DFT results

DFT (r2SCAN) run on amorphous Si24.4Mg15.6O51N9 (remark: a learned potential made the glass) finished: zero-frequency dielectric constant = 6.65